Simulation summary

Crystal	Symmetry	System	Method	Result
Cu2ZnSiS2Te2	C2	-1.5% biaxial strain in the (001) plane	r2SCAN+D4+SOC	strain energy 3.419 meV per atom; average in-plane stress (σ_xx + σ_yy)/2 (tensile > 0) -1.712 GPa
trigonal Sr3OSe2	P-3m1	-	HSE06	ρ 4.700 g/cc; mean distance to the closest neighbouring atom 2.910 angstrom; a 4.148 angstrom; c-axis lattice parameter 10.36 angstrom; average Se-site bond length (6 nearest neighbors) 3.056 angstrom